compound  symmetry  measured  method  calculated widest gap near the Fermi level [eV]  calculated gap between filled and empty levels [eV]
high-pressure clinoenstatite (MgSiO3)  C2/c  MgSiO3 (enstatite, Pbca): band gap 8.8 eV (300 K, normal-incidence specular reflectance)  r2SCAN+D3(BJ)  5.573  5.573